Calculated properties

[r2SCAN] CsRbTlSb in Imm2: Debye temperature derived from elastic moduli = 105.3 K
[LDA] VRh5, (010) film, about 11 Å thick: work function φ = 5.11 eV